DFT results

| compound | case | functional | remark | isotropic HFC of ⁸⁷Sr [MHz] | ⁸⁷Sr anisotropic hyperfine coupling b (A∥ = a + 2b) [MHz] |
|---|---|---|---|---|---|
| tetragonal strontium titanate | Na-Na pair (Na_{Sr}–Na_{Sr}), charge -1, spin 1/2, about C1 symmetry, nucleus: Sr with 12 O at 2.59 to 2.93 Å, 2.79 Å from the atom with the most spin | DD-PBE0 on HSE06 geometries | this charge is never the stable one; some of the distortion may be the host's own; the isotropic part lacks core polarization | 2.81 | -0.13 |